We ran optB86b-vdW on tetragonal CsO$_2$ and found that its spin contribution to the O magnetic moment is 0.33 Bohr magnetons.
When tetragonal KO2 in I4/mmm is calculated with r2SCANh, the spin contribution to the O magnetic moment is 0.32 Bohr magnetons.